1. HoRh (110) (Pm-3m) on top of NiS (02-21) (R3m): r2SCAN+rVV10 work of separation per unit area 2.90 J/m2, shortest nearest-neighbour distance across the interface 2.35 angstrom, Φ(HoRh) − Φ(NiS) -1.71 eV